Calculated properties

## rhombohedral YSc3Ni4 in R-3m
r2SCAN meta-GGA results
absorption of a small sphere in water (400 to 700 nm): 22 μm²/μm³
absorption of a small sphere in water (700 to 1350 nm): 7.6 μm²/μm³

## rhombohedral Y3Ag2Al7 in R-3m
r2SCAN meta-GGA results
interband ε2 (3 eV): 17
interband ε2 (5 eV): 6.6

## orthorhombic Pd5Zn2Al in Pbam
r2SCAN meta-GGA results
mean interband ε2 from 800 to 2500 nm: 46

## hexagonal In5Ga5Sn in P-6m2
r2SCAN meta-GGA results
unscreened plasma energy of free electrons: 6.83 eV
least unscreened plasma energy over polarisations: 6.61 eV
lowest plasmon: 12.21 eV
plasmonic quality −ε1/ε2 at 633 nm: 1.8
sunlight absorbed by an opaque piece: 12 %
daylight through a 10 nm film: 11 %

## orthorhombic NiRhO2 in Pmmm
r²SCAN+U results
absorption of a small sphere in water (400 to 700 nm): 19 μm²/μm³
absorption of a small sphere in water (700 to 1350 nm): 4.3 μm²/μm³

## MnPd2F8 in C2/c
r²SCAN+U shifted to the HSE06 gap results
refractive index at 589 nm (along b): 2.11
refractive index at 589 nm (at 18° from c): 2.64
refractive index at 589 nm (at 38° from a): 2.77

## cubic Nb6RhSb in Pm-3
r2SCAN meta-GGA results
interband ε2 (3 eV): 17
interband ε2 (5 eV): 10

## hexagonal Pr5Bi3 in P63/mcm
r²SCAN+rVV10 results
net moment without 4f moments: 0.00 μB per formula unit

## orthorhombic Pd6Zn5As in Immm
r2SCAN meta-GGA results
mean interband ε2 from 800 to 2500 nm: 52

## orthorhombic SrAu4Al in Cmcm
r2SCAN meta-GGA results
plasma frequency: 4.95 eV
rms Fermi velocity: 8.25 ×10⁵ m/s
resistivity times mean free path: 17.3 ×10⁻¹⁶ Ω m²
lowest plasma frequency: 3.95 eV
highest plasma frequency: 5.53 eV
resistivity times mean free path along best axis: 14.1 ×10⁻¹⁶ Ω m²

## orthorhombic SrCu4Si in Cmmm
r2SCAN meta-GGA results
field gradient Vzz (Sr): 5.82 ×10²¹ V/m²
field gradient's asymmetry (Sr): 0.37
quadrupole coupling size (Sr): 42.9 MHz
highest NQR line (Sr): 7.08 MHz
field gradient Vzz (Si): 2.39 ×10²¹ V/m²
field gradient's asymmetry (Si): 0.82

## tetragonal Cu7Ag in P4/mmm
r2SCAN meta-GGA results
bulk modulus: 153 GPa

## tetragonal TiVAl2 in P4/mmm
r2SCAN meta-GGA results
nearest neighbours (Al–Al): 2.78 Å
nearest neighbours (Ti–V): 2.78 Å

## hexagonal lanthanum monosulphide in P63/mmc
r²SCAN+rVV10 results
reflectance (450 nm): 15 %
reflectance (550 nm): 29 %
reflectance (633 nm): 47 %
reflectance (650 nm): 49 %

## rhombohedral NiTi(PO4)2 in R3
r²SCAN+U results
gap slope with pressure: 3.7 meV/GPa
calculated gap slope with log volume: -0.53 eV
calculated least direct gap slope with log volume: -0.54 eV
log moment slope with log volume: -0.03
hydrostatic bulk modulus: 142 GPa

## cubic CuSb2S4 in Fd-3m
r2SCAN meta-GGA results
formation energy: -0.23 eV per atom